First-principles data

ruarsite (RuAsS) (P21/c) by QSGW -> E$_g$^dir (QSGW) 1.67 eV
Ag$_2$HgSnTeSe$_3$ (Cm, no. 8) by QSGW -> E$_g$^dir (QSGW) 0.39 eV
chalcopyrite copper aluminum telluride by QSGW -> E$_g$^dir (QSGW) 2.75 eV [experimental value: band gap = 2.06 eV]
zinc-blende ZnS by QSGW -> E$_g$^dir (QSGW) 4.35 eV [experimental value: band gap = 3.6 eV (sphalerite, at Γ)]
bismuth oxyselenide (I4/mmm, no. 139) by QSGW -> E$_g$^dir (QSGW) 2.39 eV